DFT results

crystal & system & theory & mean Si-F bond length [Å] & mean Si-O bond length [Å] & mean Si-C bond length [Å] & mean Si-N bond length [Å] & shortest intermolecular F-C contact [Å] & shortest intermolecular F-H contact [Å] \\
\hline
solid C3H6F5NOSi (SMILES C[N+]1(C)O[Si-]1(F)(F)C(F)(F)F) & molecular crystal, space group Pnma, Z = 4 & rev-vdW-DF2 & 1.614 & 1.675 & 1.941 & 1.904 & 2.93 & 2.57 \\